Simulation summary

r2SCAN+rVV10//rev-vdW-DF2 gives H2 on Mo(321) with 7.2 preadsorbed Cl atoms per nm² (1.11 nm² cell) (remark: the same calculation in rev-vdW-DF2 missed its lab check on clean surfaces) an E_ad (negative = bound) of -0.34 eV.

rev-vdW-DF2 gives NH3 on the hfac-covered Ru(0001) surface (1.3 hfac nm⁻²) (1.59 nm² cell, hfac: hexafluoroacetylacetonate) (remark: this method missed its lab check on clean surfaces) an E_ad (negative = bound) of -1.65 eV.

r2SCAN+rVV10//rev-vdW-DF2 gives I adsorbed on the Ir(111) surface with 1.9 preadsorbed EtCp ligands per nm² (1.61 nm² cell) (remark: the same calculation in rev-vdW-DF2 missed its lab check on clean surfaces) an E_ad (negative = bound) of -3.08 eV.

rev-vdW-DF2//r2SCAN+rVV10 predicts that CO on GaN(0001) with 75% of the top-layer Ga atoms bonded to H (coverage 0.95 per nm², intact) (remark: not checked against measurements; the slab has an unscreened polarization field) has an energy of adsorption, negative when adsorption is favorable of -0.68 eV.

optB88-vdW//rev-vdW-DF2 gives SiH3CH3 adsorbed on Si-terminated CoSi2(111) precovered with 2.7 Me-amd per nm² (1.49 nm² cell, Me-amd: N,N'-dimethylacetamidinate) (remark: the same calculation in rev-vdW-DF2 missed its lab check on clean surfaces; the layer rearranges into a lower form than its reference; the layer has a lower arrangement that the search missed) an E_ad (negative = bound) of -0.59 eV.

r2SCAN+rVV10//rev-vdW-DF2 gives adsorbed BHCl2 on Rh(100) (remark: the same calculation in rev-vdW-DF2 missed its lab check) an E_ad (negative = bound) of -2.33 eV and a ΔE_form with HCl, BH3 and H2 gases as the energy reference of -4.10 eV.

RPBE-D3//r2SCAN+rVV10 gives Cl2 on amorphous HfO2 (6.7 F per nm²) (coverage 0.84 per nm², intact) (remark: not checked against measurements; one small patch, and a learned potential made the glass; the surface is metastable, as it has a lower form) an energy of adsorption, negative when adsorption is favorable of -0.43 eV.